Simulation summary

Calculations on Os replacing Si in tetragonal WSi2 (space group I4/mmm, no. 139) with r2SCAN yield a Bader charge on Os of -0.85 e, an Os site moment, m(Os) of 0 Bohr magnetons, an Ω_rel of 6.3 Å³, a minimum Os-W distance of 2.46 Å and a minimum Os-Si distance of 2.52 Å.